{"compound": "amorphous SiO2 with 4.1 OH per nm²", "system": "reaction O-H* + Hf(NMe2)4 → O-Hf(NMe2)3* + HNMe2 (Hf(NMe2)4 = tetrakis(dimethylamido)hafnium) at a full inhibitor layer of (dimethylamino)dimethyl(octyl)silane (bound by SiMe2(nOct)(NMe2) + H* → SiC10H23* + C2H7N; 2.8 per nm²), 1.45 nm² cell", "method": "ωB97M-V//r2SCAN+rVV10", "remark": "not checked against measurements; one patch of a glass that a learned potential made; the slab has a lower form", "ΔE_rxn (separated reactants → adsorbed products) [eV]": 1.15}
{"compound": "OH-terminated amorphous HfO2 (6.7 OH nm⁻²)", "system": "reaction Hf(NEtMe)4 → HfC12H32N4(H)* (in which the surface's O-H bond parts, with what it took from the surface in brackets; Hf(NEtMe)4 = tetrakis(ethylmethylamido)hafnium) at a full inhibitor layer of ethanol (bound by EtOH + OH* → C2H5O* + H2O; 5.9 per nm²), less one molecule per cell,, A = 1.19 nm² per cell", "method": "rev-vdW-DF2//r2SCAN+rVV10", "remark": "not checked against measurements; a product has no bond to the surface, and might desorb; one patch of a glass that a learned potential made", "ΔE_rxn (separated reactants → adsorbed products) [eV]": -0.29}
{"compound": "Ru(0001), with a quarter layer of O in hcp hollows (2×2)", "system": "reaction MoCl5 → MoCl4* + Cl*, 1.01 nm² cell", "method": "r2SCAN+rVV10", "remark": "not checked against measurements", "ΔEr for forming the adsorbed products from the non-interacting reactants, with the surface annealed [eV]": -4.85}
{"compound": "bare W(110)", "system": "reaction MoF6 → MoF5* + F* at a full inhibitor layer of butanal (bound by butanal → C4H7O* + ½ H2; 4.0 per nm²), 1.48 nm² cell", "method": "optB88-vdW//r2SCAN+rVV10", "remark": "not checked against measurements", "ΔE_rxn (separated reactants → adsorbed products) [eV]": -1.39}
{"compound": "TiN(111), with a full layer of O in the places of the next N, and H on one O in three, carrying the product of O-H* + Mo(NMe2)4 → O-Mo(NMe2)3* + HNMe2", "system": "reaction Mo(NMe2)3* + H2 → MoH(NMe2)2* + HNMe2, 0.93 nm² cell", "method": "rev-vdW-DF2//r2SCAN+rVV10", "remark": "not checked against measurements; the gaseous product is hardly bound there; the precursor's own reaction is doubtful", "ΔE_rxn (separated reactants → adsorbed products) [eV]": 0.79}
{"compound": "Mo(110)-(2×1)-O (0.5 ML, threefold hollow sites)", "system": "reaction [C4H9S]* + MoO2Cl2 → Cl* + [C4H9S]MoO2Cl at a full inhibitor layer of butanethiol (bound by BuSH → C4H9S* + ½ H2; 5.0 per nm²), less one molecule per cell,, A = 1.82 nm² per cell", "method": "optB88-vdW//r2SCAN+rVV10", "remark": "not checked against measurements; the reference layer relaxed to a lower form", "ΔE_rxn (separated reactants → adsorbed products) [eV]": -0.74}
{"compound": "clean (111) facet of Cu", "system": "reaction SiH2(NEt2)2 → C8H21N2Si* + H* (by C-H scission; SiH2(NEt2)2 = bis(diethylamino)silane) at a full inhibitor layer of butanethiol (bound by BuSH → C4H9S* + ½ H2; 6.1 per nm²), less one molecule per cell,, A = 1.48 nm² per cell", "method": "optB88-vdW//r2SCAN+rVV10", "remark": "not checked against measurements", "ΔE_rxn (separated reactants → adsorbed products) [eV]": 1.15}